According to r2SCAN, WMoCr [P3m1] has a resistivity–mean free path product along the worst axis of 10.3 ×10⁻¹⁶ Ω m² and a degree of transport spin polarisation of -30 %.